DFT results

According to PET-OMat-S (machine-learned potential), Mo₃Pt₂Cu₃ (P4̄m2) has a single-crystal elastic constant C44 of 100.0 GPa, a polycrystalline Poisson's ratio ν (Hill average) of 0.351, an aggregate compressional wave velocity V_P of 4.848 km/s, a transverse acoustic velocity v_T in polycrystalline form of 2.321 km/s and a θ_D from elastic constants of 319.9 K.